Calculated properties

With vdW-DF2, we obtain for dicobalt hexacarbonyl tert-butylacetylene adsorbed on Mo(110), with half a layer of O in threefold hollows (2×1) (coverage 0.55 per nm², intact) (remark: at best metastable, as a reacted form is lower in r2SCAN+rVV10) a shortest bond from adsorbate C to surface Mo of 2.26 Å.